Calculated properties

Formula; Space group; System; Theory; Remark; DOS within ~0.2 eV of E_F [states/eV per atom]
ZrCo2Al; No. 225; (110) surface plane, 6.4 Å film; DFT-HSE06; doubtful; 0.312
SrMgGa4; No. 187; (11-20) surface plane, 4.4 Å film; DFT-r2SCAN; doubtful; 0.555
BaCd; No. 221; (110) surface plane, 11.7 Å film; DFT-r2SCAN; -; 0.923
TaCo4Al5; No. 123; -; DFT (LDA); -; 0.504
BaMg2AuAg; No. 107; (100) surface plane, 8.9 Å film; DFT (LDA); -; 0.553
Co2CuAl3; No. 123; -; DFT-r2SCAN; doubtful: the cells may be in different spin or electronic states, so their differences needn't come from the stated change; 0.363
SrPdAs; P63/mmc; (11-20) surface, 6.4 Å film; DFT-r2SCAN; -; 1.081
Sn2HgBi2; No. 2; (100) surface plane, 13.2 Å film; DFT (LDA); -; 0.476